DFT results

compound; space group; method; result
UNiCsTe3; #63; r2SCAN+rVV10; heat of formation -0.91 eV/atom
antiperovskite InCo3N; -; DFT-r2SCAN; atomic volume 11.2 Å3/atom
KFrPo2; #187; r2SCAN+rVV10; heat of formation -0.82 eV/atom
Y2H2BrCl3; P3m1; r2SCAN+rVV10; "E above hull 1 meV per atom; energy of cohesion 4.37 eV/atom; ρ_calc 3.78 g/cc"